Calculated properties

clean W(110), recoil ejection of W from the surface, 11.18 eV of kinetic energy imparted along the outward normal to the outermost W, bound to the surface by 10 W–W bonds, 0.85 nm² supercell at 0 K, one MD run / r²SCAN molecular dynamics / normal translational energy E<sub>n</sub> of W at time 159.03 fs 1.41 eV / normal translational energy E<sub>n</sub> of W at time 207.03 fs 0.95 eV / normal translational energy E<sub>n</sub> of W at time 261.03 fs 0.75 eV